Simulation summary

[LAK on r²SCAN geometries] amorphous 3:1:1 indium-gallium-zinc oxide, O atom (bonded to 2 In, 1 Ga and 1 Zn at 1.91 to 2.24 Å) (the lower in coupling of 2 such), pristine, quenched model 1 (remark: such values missed their lab check; a learned potential made the glass; the sign means little, as η is near 1): ¹⁷O NMR quadrupolar coupling parameter C_Q = -1.84 MHz
[LAK on r²SCAN geometries] amorphous 2:1:1 indium-gallium-zinc oxide, O atom (bonded to 1 In, 1 Ga and 1 Zn; 1.77 Å from the defect) at interstitial H (charge -1; as a hydroxyl; nearest metals Zn at 2.4 Å, Zn at 2.5 Å, In at 2.6 Å, In at 2.8 Å and In at 3.0 Å) (remark: such values missed their lab check; a learned potential made the glass; metals trap two of the electrons, and in HSE06 such forms are almost never as stable as charge +1): ¹⁷O NMR quadrupolar coupling parameter C_Q = 3.37 MHz